HI(ads) → H(ads) + I(ads) on Mo(321) with 6.3 I atoms per nm² preadsorbed, A = 1.11 nm² by optB88-vdW//rev-vdW-DF2 (remark: the same calculation in rev-vdW-DF2 missed its lab check on clean surfaces' barriers; any barrier to entering the layer is left out) → saddle-point energy with respect to the gaseous reactant -0.42 eV
Al3Zr [I4/mmm], free-standing 1.08 nm thick (001) film, D023 structure, 7 atomic layers, both faces Al-terminated and cut 2.14 Å above the next Al/Zr layer, 300 K, current along [110] by r2SCAN meta-GGA (remark: not checked against measurements) → ballistic-limit G/W (chemical potential shift Δμ = -0.2 eV) 8.02 G₀/nm, ballistic-limit G/W (chemical potential shift Δμ = -0.1 eV) 8.23 G₀/nm, ballistic-limit G/W (chemical potential shift Δμ = +0.1 eV) 7.28 G₀/nm, ballistic-limit G/W (chemical potential shift Δμ = +0.2 eV) 7.47 G₀/nm
shorted metal-ferroelectric-metal structure of Pca2_1 Hf₀.₅Zr₀.₅O₂(001) with O-terminated IrO₂(100) as top and bottom electrodes, 8 cation planes thick, ordered alloy, rutile IrO2 strained to fit the film, abrupt single-domain model, polarization counted from cubic fluorite, with 1/2 O removed and 1/2 F added for each outermost cation at its top interface by spin-polarized r²SCAN+rVV10 on geometries relaxed without spin (remark: not checked against measurements; an electrode reconstructed) → energy difference between the two polarisation directions (upward minus downward) 0.33 J/m2
AlN [F4̄3m, no. 216], sheared along [11̄0] on (111), cell otherwise free to relax by r2SCAN meta-GGA → volume strain εV under 21% applied shear strain -2.1 %, volume strain εV under 24.5% applied shear strain -2.9 %, volume strain εV under 28% applied shear strain -3.9 %, volume strain εV under 30.2% applied shear strain -4.7 %, volume strain εV under 31.5% applied shear strain -5.1 %, volume strain εV under 33.2% applied shear strain -5.8 %
hexagonal GaN, Ir atom occupying a Ga lattice site, charge +1, spin 1/2, about Cs symmetry, nucleus: N with 1 Ir at 1.97 Å and 3 Ga at 1.98 to 1.99 Å, 1.97 Å from the atom with the most spin by HSE06 hybrid DFT → nitrogen-14 hyperfine interaction tensor eigenvalue closest to zero -1.69 MHz, ¹⁴N A-tensor eigenvalue of intermediate magnitude -3.46 MHz, largest-magnitude principal value of the ¹⁴N hyperfine tensor 6.47 MHz, core spin-polarisation contribution to the ¹⁴N Fermi contact term -2.21 MHz
amorphous In-Ga-Zn-O (In:Ga:Zn = 3:2:1), In atom (bonded to 5 O; 3.59 Å from the defect) at interstitial H (charge +1; as a hydroxyl; nearest metals In at 2.6 Å, In at 2.7 Å, In at 2.7 Å, Ga at 2.8 Å and In at 3.0 Å) by r2SCAN meta-GGA (remark: such values missed their lab check, which had only other elements; a learned potential made the glass) → ¹¹⁵In nuclear quadrupole coupling constant (C_Q) -182 MHz, EFG asymmetry parameter η 0.82
aqueous complexation reaction [Ge(OH)₆]²⁻ + C₇H₆O₃ = [Ge(C₇H₄O₃)(OH)₄]²⁻ + 2 H₂O, ligand, in any protonation state: salicylate by LC-ωPBE-D3(BJ)/SMD//B3LYP-D4 with no outer waters (remark: not checked against measurements, and ωB97M-V/SMD's mean absolute error on binding constants is 9.3 log units) → base-10 logarithm of the equilibrium constant at 25 °C 14.4
amorphous In-Ga-Zn oxide (In:Ga:Zn = 2:3:1), O atom (bonded to 2 Ga and 1 Zn; to 1 In, 2 Ga and 1 Zn without the defect; 2.80 Å from the defect) at interstitial H (charge +1; as a hydroxyl; nearest metals Ga at 2.5 Å, Ga at 2.6 Å, Ga at 2.6 Å, Zn at 2.7 Å and In at 2.8 Å) by HSE06 on r²SCAN geometries (remark: such values missed their lab check; a learned potential made the glass; the sign means little, as η is near 1) → ¹⁷O quadrupole coupling C_Q (eQV_zz/h) -3.82 MHz
a shorted capacitor of wurtzite Al0.67Sc0.33N (0001) between Mo(110) electrodes, 8 cation planes thick, ordered alloy with zigzag chains of the rarer cation, bcc Mo strained to fit the film, abrupt single-domain model, with Pt in place of the metal of the electrode's first plane at its top interface by TASK on r²SCAN+rVV10 geometries (remark: not checked against measurements; an electrode reconstructed; such voltages were far off in lab checks, mostly with the wrong sign) → built-in potential difference at zero D field (electron SBH, top minus bottom) 0.67 V
bare rutile GeO₂(110), ordered monolayer of the thiol C10H5F17S (R-SH → RS* + H*, R = 1H,1H,2H,2H-perfluorodecyl, H* on a surface anion), packing density 2.24 molecules/nm², 2 per supercell by optB88-vdW on rev-vdW-DF2 geometries (remark: not checked against measurements; sensitive to the slab's thickness) → SAM formation energy per molecule vs the unfunctionalized surface and gas-phase precursor (negative if exothermic) -2.62 eV
monoclinic O₂Zr, Rh atom occupying a Zr lattice site, charge 0, spin 1/2, about C1 symmetry, nucleus: Zr with 7 O at 2.07 to 2.27 Å, 3.61 Å from the atom with the most spin by r²SCAN on HSE06 geometries (remark: not checked against measurements) → quadrupole interaction constant eQV_zz/h for zirconium-91 -20.6 MHz
the first intermediate in the aqueous cleavage of the Si-O bond of SiF3-OAl(OH)2(H2O) (a cluster model of a silicate of Al) by HF with H3O⁺, 3 further explicit waters, etchant at 1 mol/L, its parts already together, associative path; at this point: adduct by ωB97M-V/SMD//B3LYP-D4 → WBI of the Si–O bond to the leaving group 0.81, IAO net charge q(Si) of the central atom 2.02 e, partial charge on the leaving oxygen from intrinsic atomic orbital analysis -1.08 e
product complex for the gas-phase abstraction reaction Al(C₂H₅)₃ + NH₂ → Al(C₂H₄)(C₂H₅)₂ + NH₃, doublet state by ωB97M-V//ωB97X-D3(BJ) (remark: not checked against measurements) → H_rel (298 K, separated reactants as zero) -157.9 kJ/mol
Nb [Im3̄m, no. 229], Y diffusion by exchange with a vacancy, substitutional on the Nb site, paired with V_Nb by RPBE on r²SCAN geometries (remark: not checked against measurements) → 3D migration barrier 0.89 eV, maximum saddle-point energy of the dopant-moving jumps, with the lowest dopant–vacancy pair as zero 0.09 eV, solute–vacancy binding energy (positive = attractive) 0.93 eV
amorphous Ga-Zn oxide (Ga:Zn = 1:1), O atom (bonded to 2 Ga and 1 Zn; 2.73 Å from the defect) at interstitial H (charge +1; as a hydroxyl; nearest metals Zn at 2.4 Å, Ga at 2.4 Å, Zn at 2.4 Å, Ga at 2.6 Å and Zn at 3.0 Å) by r2SCAN meta-GGA (remark: not checked against measurements; a learned potential made the glass; without the cell's charged background, about 0.2 eV higher per unit of positive charge; with the core hole its sign may differ) → O 1s BE shift (initial state only) vs. mean O BE of the defect-free film 0.12 eV, ΔEB(O 1s, initial state) with respect to the same site in the defect-free cell 0.04 eV
NbC [Fm-3m], In migration by the interstitial mechanism by PBEsol on r²SCAN geometries (remark: not checked against measurements; the ideal crystal is unstable in this method) → 3D migration barrier 4.01 eV, dissolution energy of In at the rate-limiting saddle point (reference: bulk indium) 14.66 eV, E_int − E_min, with E_int for the true interstitial and E_min for the lowest-energy form, on a host site 2.36 eV, diffusion barrier between interstitial sites, excluding paths that rest on a host atom's site 1.65 eV
TaN(001)/a-Al₂O₃/TaN(001) (+4.8 O/nm²), Ta atom (bonded to 5 N at 2.06 to 2.32 Å and 1 F at 2.21 Å; bonded to the added F; in the electrode's outer plane) at F on O's site (2.1 Å into the amorphous Al2O3 from the electrode's outer plane) in a stack by PBEsol ΔSCF on r²SCAN geometries (remark: atoms' shifts narrowly missed their lab check; one small model of the interface; the stack has a lower, rebuilt form) → Ta 4f BE shift vs. the same atom without the defect -0.16 eV, initial-state contribution to the Ta 4f core-level shift relative to the same atom without the defect -0.09 eV, final-state contribution to the Ta 4f core-level shift relative to the same atom without the defect -0.07 eV
[Ti(C₂H₅NO₂)(OH)(H₂O)₄]²⁺ complex in water, octahedral, doublet, ligand bound by 1 carboxyl O, protonated at amine N; ligand, in any protonation state: glycinate by B3LYP-D4/C-PCM with 12 explicit outer waters → average Ti–O(carboxyl) bond length 2.033 Å, d_avg(Ti–OH) 1.873 Å, mean Ti–O(water) bond distance 2.159 Å, number of solute–H···OH₂ hydrogen bonds to the outer waters 10, count of accepted hydrogen bonds from outer-sphere water 4
4H-SiC [P63mc], Sc on Si's site next to vanadium (V, which isn't a vacancy) on Si's site, 4H polytype, charge +1, spin 1/2, on the quasi-cubic site of Si and the quasi-cubic site of Si, about C1 symmetry, nucleus: C with 4 Si at 1.88 to 1.90 Å, 2.81 Å from the atom with the most spin, the higher in isotropic coupling's size of 2 such by HSE06 hybrid DFT → A(¹³C) principal value (smallest in magnitude) 7.08 MHz, principal ¹³C hyperfine coupling constant of intermediate magnitude 7.22 MHz, largest-magnitude principal value of the ¹³C hyperfine tensor 32.2 MHz, part of the ¹³C hyperfine constant a_iso due to core-electron spin polarization -9.04 MHz
a-SiOₓ (x = 1.5, Si₄₄O₆₆ model), one Ar atom, lowest-energy interstitial site of one cell, centre 3.01 Å from the nearest pristine host atom, shortest contact with the host Ar···O 3.06 Å by PBE0-D3(BJ) on r²SCAN+rVV10 geometries (remark: not checked against measurements; the glass is a bond-switching model) → binding energy of the dissolved species in the host (free gas as zero, negative if bound) -0.20 eV
sapphire (Al₂O₃), pair made of an Y atom occupying an Al lattice site and the O vacancy, charge -1, spin 1/2, about C1 symmetry, nucleus: O with 4 Al at 1.84 to 2.07 Å, 3.19 Å from the atom with the most spin by r²SCAN on HSE06 geometries (remark: in a test radical the isotropic part was over 25% off the all-electron value) → isotropic hyperfine interaction with the oxygen-17 nucleus -54.2 MHz, uniaxial hyperfine constant b of the oxygen-17 nucleus (A∥ = a + 2b) -6.27 MHz
Zn_Al defect near the interface between amorphous Al₂O₃ and the amorphous InGaZnO₄ beneath it, 4.9 Å from interface 2 in a-Al₂O₃, coordinated by 5 O by HISS (remark: one site in one model; involves a charge at which the stack's own anions bond to each other; the same calculation in HSE06 missed its lab check) → effective correlation energy U for defect charge q = 0 0.30 eV
the aqueous cleavage of the Y-O bond of YCl2(H2O)-OY(OH)2(H2O) (a cluster model of Y2O3) by HCl, 3 further explicit waters, etchant at 1 mol/L, its parts already together, a path on which the metal first binds the new group by LC-ωPBE-D3(BJ)/SMD//B3LYP-D4 (remark: this method missed its lab check; the change with temperature is unreliable; the metal has fewer neighbors than in many solids, so may react far more easily than its film; the metal may hold too few waters; ωB97M-V's barriers on metals are below measured ones; forms with a further bridge, which can be much lower, were left out) → base-10 logarithm of the per-bond Eyring rate in s⁻¹ at 80 °C and a pre-associated etchant concentration of 1 mol L⁻¹ 5.8
H_i near the o-Hf₀.₅Zr₀.₅O₂(100)/a-Al₂O₃ interface, 5.4 Å deep in the amorphous Al₂O₃ measured from interface #2, number of bonds: 1 to O for charge +1 e, 2 to Al for charge -1 e by TASK (remark: one site in one model; its depth differs with its charge; the same calculation in HSE06 missed its lab check) → effective correlation energy U for defect charge q = 0 -3.57 eV
β-Ga2O3 [C2/m], Fe on Ga's site next to In on Ga's site, charge +1, spin 2, on the Ga site with 6 O at a mean 2.00 Å and the Ga site with 6 O at a mean 2.00 Å, about C1 symmetry, nucleus: Ga with 6 O at 1.91 to 2.13 Å, 3.03 Å from the atom with the most spin by HSE06 hybrid DFT (remark: the ground state is unsure; the isotropic part lacks core polarization) → A_iso(⁶⁹Ga) 10.8 MHz, b(⁶⁹Ga) (axial hf term, A∥ = a + 2b) 1.01 MHz
isolated slab with 6 metal-atom layers built from bulk antipolar Pbca HfO₂ in the (100) orientation, H₂O adsorbed on both surfaces at 3 per 26 Å² each, indexed to lattice parameters 10.0, 5.2 and 5.0 Å by LDA on r²SCAN+rVV10 geometries (remark: the same calculation in r2SCAN+rVV10 missed its lab check; the bare film is only metastable) → total-energy change on adsorption per H₂O added to the pristine slab (negative if stabilizing) -1.749 eV
a-InZnO (In:Zn = 1:3), O atom (bonded to 4 Zn; 3.68 Å from the defect) at interstitial H (charge +1; as a hydroxyl; nearest metals Zn at 2.4 Å, In at 2.5 Å, Zn at 2.5 Å, In at 2.6 Å and Zn at 3.0 Å) by r2SCAN meta-GGA (remark: such values missed their lab check; a learned potential made the glass; the sign means little, as η is near 1) → ¹⁷O quadrupole coupling C_Q (eQV_zz/h) -1.13 MHz, EFG asymmetry parameter η 0.98
O₄SiZr [I4₁/amd, no. 141], pair made of a F atom occupying an O lattice site and a P atom occupying a Si lattice site, lowest formation energy configuration for each q by HSE06 hybrid DFT (remark: the pair may not be bound; not checked against measurements) → Ω_rel for q = +2 with EF at the valence-band maximum 1.6 Å³, Ω_rel for q = +2 with EF at the conduction-band minimum 10.4 Å³, dE_f/dε_∥ ((001) biaxial strain, tension positive, charge state +2, EF = E_VBM) -40 meV/%, lowest slope of formation energy vs. tensile strain among defect orientations, uniaxial stress along [100], charge +2, Fermi level at the valence band maximum -47 meV/%, upper limit over orientations of the formation energy vs. tensile strain slope, uniaxial stress along [100], charge +2, Fermi energy at the valence band edge 8 meV/%
antipolar orthorhombic (Pbca) ZrO₂ co-doped with 6.25 cat.% Al and 3.12 cat.% W, zero stress, one Zr₂₉Al₂WO₆₄ special quasirandom structure (SQS) by DFT (PBEsol) (remark: not checked against measurements) → shortest pseudocubic lattice parameter 4.992 Å, middle pseudocubic lattice parameter 5.052 Å, longest edge of the pseudocubic cell 5.218 Å
RuTi [Pm3̄m, no. 221], cleavage along the (100) plane, cleaved with a step, in-plane cell dimensions 3.07 × 6.13 Å by r²SCAN+rVV10 on r²SCAN geometries (remark: not checked against measurements; r2SCAN probably overstates the clean faces' magnetism) → work of cleavage into two relaxed surfaces with the energetically most favourable structure found at the r2SCAN level 6.70 J/m2
cubic Y2O3 [Ia-3], Sc on Y's site, on the Y site with 6 O neighbours at a mean 2.28 Å, net spin 1 μB at charge +1 and 0 μB at charge 0 by HSE06 hybrid DFT (remark: the host itself traps this carrier about as well) → (+/0) donor level above the valence band 0.27 eV, (+/0) donor level below the conduction band 5.39 eV
B- and P-doped silica glass with B:P:Si = 3:2:14 (simulated as Si₂₈B₆P₄O₇₅), reaction Si-O + H2S → Si-SH + H-O of one molecule with one Si-O bond, one site chosen for a low-lying TS, d(Si–O) = 1.62 Å, ∠Si–O–Si = 144°, 4 O on the attacked Si, 2 Si on the leaving O by PBE0-D3(BJ) on r²SCAN+rVV10 geometries (remark: not checked against measurements; the glass is a bond-switching model) → reactant complex energy with respect to the isolated molecule and the empty glass -0.33 eV